Simulation summary

formula	space group	theory	remark	formation enthalpy [eV per atom]
AlB3P4	Imm2	MACE-MPA-0 (machine-learned potential)	doubtful: it includes the strain energy of another functional's geometry	0.19
CuSnO2	P4/nmm	GGA-PBEsol	-	-0.87
LiScRu2O6	I-42m	GGA-PBEsol	-	-1.64
PdNiGe4	R-3m	WC	doubtful: it includes the strain energy of another functional's geometry	-0.23
Tl2V3BiO8	C2/m	PBE+U	-	-1.90
Mg4SSe2Te	Pmm2	PW91	-	-1.24
Pb2SSe	P4/nmm	GGA-PBEsol	-	-0.53
NbRuCoNi	Pmmm	GGA-PBEsol	-	-0.22